First-principles data

Q: What does PBEsol (partly with r²SCAN force constants) + T-matrix and Boltzmann transport give for Y on Si's site in 3C-SiC (F-43m) (charge +1, 2 unpaired electrons, no free-carrier scattering) (remark: the same calculation in r2SCAN missed its lab check on dopants that give free carriers; the defect's scattering is probably a little low; leaves out scattering by the defect's spin or reorientation; may not be converged in the phonon mesh; from a small supercell, whose images affect the defect strongly)?
A: The threshold defect concentration (lowering the lattice thermal conductivity at 300 K by 10%) is 1.5e+18 cm⁻³ and the threshold defect concentration (lowering the lattice thermal conductivity at 300 K by 50%) is 3.4e+19 cm⁻³.